Computed values

r2SCAN run on ScNb2Ru3 (P-3m1) finished: magnetic moment = 0.00 μB per atom
r2SCAN run on KBi2VO6 (R3) finished: magnetic moment = 0.00 μB per atom
PBE run on RhPt3Al3Ge (R3) finished: magnetic moment = 0.00 μB per atom
r2SCAN run on Y4Sn3 (I-43d) finished: magnetic moment = 0.00 μB per atom